Calculated properties

## phosphosilicate glass with one P to eight Si (modelled as Si32P4O74), reaction P=O + HF → P(F)-OH of one molecule with one P=O bond, at one 1.45 Å bond picked for a low transition state, with the attacked P bonded to 4 O, and the double bond's O to 1 P, before the molecule comes
r2SCAN+rVV10 results
remark: the glass is a bond-switching model
atoms-in-molecules (AIM) charge on the P undergoing attack: 3.77 e
Bader net atomic charge q(O) of the double-bond oxygen: -1.47 e